r2SCAN meta-GGA predicts that a neutral Ru vacancy (V_Ru) in RuBe2H6 (C2/m) has a change in total supercell magnetisation on introducing a vacancy of 0.00 Bohr magnetons.